ordered Rb₀.₅Na₀.₅InTe₂ (No. 125) was studied in r²SCAN+rVV10, where its heat of formation equals -0.80 eV per atom.

Within r2SCAN, Fe₂LaPN (No. 63) is found to have a heat of formation of -0.91 eV per atom.